transition-state theory on rev-vdW-DF2//r2SCAN+rVV10 predicts that the reaction O-[C5H13O2Si]* + RuCp2 → O-Ru(C5H5)* + [C5H13O2Si]C5H5 (RuCp2 = bis(cyclopentadienyl)ruthenium) at a full inhibitor layer of trimethoxy(propyl)silane (bound by Si(nPr)(OMe)3 + H* → SiC5H13O2* + CH4O; 2.8 per nm²) on amorphous SiO2 with 4.1 OH per nm² (1.45 nm² cell, gas at 10 Pa) (remark: not checked against measurements; from a constrained structure, not a true saddle; one patch of a glass that a learned potential made; the final products' energy is unknown; the slab has a lower form; with estimated vibrations) has a base-10 logarithm of the per-site net rate in s⁻¹ at 150 °C, assuming no competing reactions of -58.6, a base-10 logarithm of the per-site net rate in s⁻¹ at 250 °C, assuming no competing reactions of -47.5 and a base-10 logarithm of the per-site net rate in s⁻¹ at 350 °C, assuming no competing reactions of -40.0.